- a-Al2O3 (7.2 OH/nm²), surface Al atom (bonded to 3 O, and to N of the adsorbate; 0.7 Å below the adsorbate-free surface's top heavy atom) beside intact adsorbed NH, coverage 0.90 per nm²: PBEsol ΔSCF on r2SCAN+rVV10 geometries (remark: one small patch, and a learned potential made the glass; the surface is metastable, as it has a lower form; at best metastable, as a reacted form is lower; a bond of the surface opens) ΔE_B(Al 2p3/2) relative to the substrate line 0.09 eV
- bare, unpassivated (110) RuAl, surface Al atom (bonded to 6 Ru and 2 Al, and to O of the adsorbate; level with the adsorbate-free surface's top heavy atom; one of 3 alike) beside reacted O3 (split into 3 × O (on Al and Ru)), coverage 1.00 per nm²: r2SCAN ΔSCF on r2SCAN+rVV10 geometries (remark: its lab check passed, but had no case like this; other products may be lower) ΔE_B(Al 2p3/2) relative to the substrate line 0.30 eV, Al 2p3/2 XPS shift due to initial-state effects, measured from the substrate's own peak 0.27 eV, final-state relaxation term in BE(Al 2p3/2) − BE(substrate Al 2p3/2) 0.03 eV
- bare, unpassivated (110) NiAl, surface Al atom (bonded to 6 Ni and 2 Al, and to N of the adsorbate; 0.2 Å above the adsorbate-free surface's top heavy atom; one of 2 alike) beside intact adsorbed SiH(NMe2)3, coverage 1.08 per nm²: RPBE ΔSCF on r2SCAN+rVV10 geometries (remark: its lab check passed, but had no case like this; at best metastable, as a reacted form is lower) ΔE_B(Al 2p3/2) relative to the substrate line 0.26 eV